When the point defect Li_{Ag} (next to 2 Ag and 10 Pt) in Pt5Ag3 in Cmmm, No. 65 (16.7% Li substitution) is calculated with PBEsol, the average DOS within approximately ±0.4 eV of the Fermi level is 0.828 states/eV per atom.
When a slab model of the (001) surface of Ni4ZnO5 (parent-cubic {110} orientation, thickness of about 7 Å, with replacement of the outermost nickel by cobalt) is calculated with HSE06 (remark: doubtful), the electron affinity (EA) is 3.3 eV.
We ran TM on the point defect Ru_{Pt} (next to 6 Te) in mitrofanovite Pt3Te4 (sublattice concentration 1/12) (remark: doubtful: it includes the strain energy of another functional's geometry) and found that its substitution energy is 0.8 eV.
When Ca4Cu in P-421c, No. 114 is calculated with r2SCAN, the formation enthalpy is 0.0 eV/atom.
We ran PBEsol on the point defect V_{Ni}[0] in Rh2NiInC in P4/mmm, No. 123 (30-atom host supercell, chemical potentials taken from the elemental phases) and found that its E_f is 0.7 eV.
When Sc2ZrNiCu2AlGa2 in Amm2, No. 38 is calculated with PBEsol (remark: doubtful: the cell and its end members may not have kept one structure), the excess enthalpy over a mechanical mixture of Amm2 Sc2ZrNiCu2Al3 and Amm2 Sc2ZrNiCu2Ga3 is 2.728 meV/atom.
When the point defect Pt_{Y}[0] in Y2Pt2Bi in P4/mbm, No. 127 (30-site supercell) is calculated with r2SCAN, the average DOS within approximately ±0.4 eV of the Fermi level is 0.434 states/eV per atom.
When the point defect Bi_{Be} in zinc-blende BeS (6.25% Bi substitution) is calculated with DD-r2SCANH, the theoretical largest spacing between adjacent energy levels near the Fermi level is 2.538 eV and the theoretical energy gap between occupied and unoccupied states is 0.000 eV. As measured, undoped BeS (F-43m) has a band gap of 5.5 eV.
When a (110)-oriented surface of Mo2RhNi in Pmmm, No. 47 (d_slab = 6.6 Å) is calculated with r2SCAN+rVV10, the average DOS within approximately ±0.2 eV of the Fermi level is 1.093 states/eV per atom.
When Al substituting for Zn in BaSr4Zn in P4/mmm (1 in 4) is calculated with BEEF-vdW, the average DOS within approximately ±0.4 eV of the Fermi level is 1.234 states/eV per atom.
We ran PBEsol on FrPbCO3F in P-6m2, No. 187 and found that its hole effective mass m_h* harmonically averaged over directions is 0.837 m₀, its C11 is 54.78 GPa, its C12 is 59.46 GPa, its C13 is 31.16 GPa and its C33 is 81.48 GPa.
When the point defect Mn_{Cr} in a sheet of CrI3 (sublattice concentration 1/8) is calculated with BLYP, the total spin magnetic moment of the cell is 25 μ_B and the largest local magnetic moment (spin contribution) is 3.998 μ_B.
When a (11-20)-oriented surface of BaMgAsH in P3m1, No. 156 (d_slab = 4.5 Å) is calculated with HISS, the ionization potential is 4.0 eV.
We ran MS-PBEl on a (110)-oriented surface of YScPd2 in P4/mmm, No. 123 (d_slab = 7.1 Å) (remark: doubtful) and found that its average DOS within approximately ±0.2 eV of the Fermi level is 0.570 states/eV per atom.
We ran HISS+SOC on a (11-20)-oriented surface of Mg2Zn3Se2Te3 in R3m, No. 160 (d_slab = 4.3 Å) and found that its electron affinity (EA) is 3.0 eV.
We ran PBEsol on CaRhSb2 in R3m and found that its lowest q = 0 optical phonon frequency ν_opt (minus sign if imaginary) is 127.9 1/cm.